Computed values

substrate-free ZrO₂ film with a thickness of 8 cation layers, cut parallel to the (101) plane of the polar Pca21 crystal, polar axis c, in-plane lattice relaxed, with areas as cut, with 1 × (OH⁻ added on the positive face and H⁺ added on the negative face) per 37 Å² cell by one-shot HSE06 on r²SCAN+rVV10 orbitals and geometries (remark: not checked against measurements; rough, as the bare film leaves this phase) => ΔE_rxn per pair of charges added to the faces (clean-slab reference, H₂O consumed, exothermic if negative) -2.088 eV